According to r²SCAN, ScTiMn2 [P4/mmm] (remark: doubtful) has a density of states within about 0.2 eV of the Fermi level of 1.195 states/eV per atom, a mean Fermi velocity of 2.881 10⁵ m/s, a spin polarisation near the Fermi level of -47.60 % and a largest spin moment on one atom of 3.464 μB.
According to HSE, Pd3Au2Ga2 [C2/m] has a density of states within about 0.2 eV of the Fermi level of 0.273 states/eV per atom.
According to PBEsol+SOC, NbFeAs [P-62m] (remark: not the ground state) has a density of states within about 0.2 eV of the Fermi level of 0.845 states/eV per atom, a largest spin moment on one atom of 0.462 μB and a largest orbital moment on one atom, in size of 0.018 μB.
According to r²SCAN, YRu2Cd3 [P6/mmm] (under an applied pressure of 5 GPa) has a density of states within about 0.2 eV of the Fermi level of 0.915 states/eV per atom.
At the GGA-PBEsol level, Rb2AgRuF6 [Fm-3m] (keeping the Rb2KRuF6 lattice) (remark: doubtful: the average over energy may be far from the value at the Fermi level itself, and can even change the other way) shows a density of states within about 0.2 eV of the Fermi level of 0.832 states/eV per atom.
According to r²SCAN, ZrCoNiZn [F222] ((110) in-plane biaxial strain of +3%) has a density of states within about 0.2 eV of the Fermi level of 0.551 states/eV per atom, a mean Fermi velocity of 3.697 10⁵ m/s, an energy relative to the unstrained cell of 19.61 meV/atom and a mean in-plane stress, positive in tension of 7.899 GPa.
According to TASK, AgCuSe2 [P21/c] has a density of states within about 0.2 eV of the Fermi level of 0.334 states/eV per atom.
At the GGA-PBEsol level, MgAu2Ga [Fm-3m] shows a density of states within about 0.2 eV of the Fermi level of 0.282 states/eV per atom, a shear modulus (Hill average) of 14.46 GPa, a Young's modulus (Hill average) of 41.47 GPa, an elastic constant C11 of 108.3 GPa, an elastic constant C12 of 103.5 GPa and an elastic constant C44 of 37.29 GPa.
According to GGA-PBEsol, Hf2AlN [R3m] has a density of states within about 0.2 eV of the Fermi level of 0.361 states/eV per atom and a mean Fermi velocity of 4.960 10⁵ m/s.
According to r²SCAN+SOC, LaNiO3 [R-3c] (+3% (0001) biaxial strain, out-of-plane dimension fixed) has a density of states within about 0.2 eV of the Fermi level of 0.343 states/eV per atom, an energy relative to the unstrained cell of 25.23 meV/atom and a mean in-plane stress, positive in tension of 11.38 GPa.
At the TPSS level, Zr3In2Ga [P4/mmm] (-2.25% uniaxial strain along [100]) shows a density of states within about 0.2 eV of the Fermi level of 0.757 states/eV per atom.
According to r²SCAN+SOC, cubic perovskite SrTaO3 [Pm-3m] (+4.5% (110) biaxial strain, out-of-plane dimension fixed) has a density of states within about 0.2 eV of the Fermi level of 0.259 states/eV per atom, an energy relative to the unstrained cell of 66.08 meV/atom and a mean in-plane stress, positive in tension of 16.22 GPa.
At the LDA+SOC level, MnS2 [P63mc] ((0001) in-plane biaxial strain of -3.6%) shows a density of states within about 0.2 eV of the Fermi level of 0.607 states/eV per atom, a largest spin moment on one atom of 2.363 μB and a largest orbital moment on one atom, in size of 0.002 μB. Experiment gives unstrained MnS2 (Pa-3) an ordered moment of 5 μB (for Mn, 4.2 K).
At the r²SCAN level, RhPtAl2 [P4/mmm] shows a density of states within about 0.2 eV of the Fermi level of 0.255 states/eV per atom and a mean Fermi velocity of 8.522 10⁵ m/s.
According to r²SCAN, NbO2 [I41/amd] ((001) in-plane biaxial strain of +1.5%) has a density of states within about 0.2 eV of the Fermi level of 0.269 states/eV per atom, an energy relative to the unstrained cell of 10.94 meV/atom and a mean in-plane stress, positive in tension of 9.793 GPa.
At the BEEF-vdW level, PtAuAg2 [R-3m] (+2.4% uniaxial strain along [0001]) shows a density of states within about 0.2 eV of the Fermi level of 0.347 states/eV per atom and a mean Fermi velocity of 9.632 10⁵ m/s.
At the HSE level, Ni3In [P63/mmc] ((0001) in-plane biaxial strain of +4.5%) shows a density of states within about 0.2 eV of the Fermi level of 0.324 states/eV per atom, a spin polarisation near the Fermi level of -32.75 % and a largest spin moment on one atom of 0.709 μB.
At the HSE12s+SOC level, CaAu5Si2 [Immm] (+1% uniaxial strain along [010], other dimensions held) shows a density of states within about 0.2 eV of the Fermi level of 0.266 states/eV per atom.
At the PBEsol+SOC level, SnGe [Amm2] (-1% [100] uniaxial strain) shows a density of states within about 0.2 eV of the Fermi level of 0.397 states/eV per atom.
At the vdW-DF3-opt1 level, Sc5AsSe4 [Immm] shows a density of states within about 0.2 eV of the Fermi level of 0.561 states/eV per atom.
According to GGA-PBEsol, NiCu3InBi [P3m1] has a density of states within about 0.2 eV of the Fermi level of 0.421 states/eV per atom.
According to r²SCAN, MgTi2Ga [I-4m2] has a density of states within about 0.2 eV of the Fermi level of 1.172 states/eV per atom and a mean Fermi velocity of 1.825 10⁵ m/s.
At the OFR2 level, D0a TaNi3 ((001) in-plane biaxial strain of -1.5%) shows a density of states within about 0.2 eV of the Fermi level of 0.599 states/eV per atom.
At the DFT-LDA level, TiCrP [P-62m] shows a density of states within about 0.2 eV of the Fermi level of 0.560 states/eV per atom.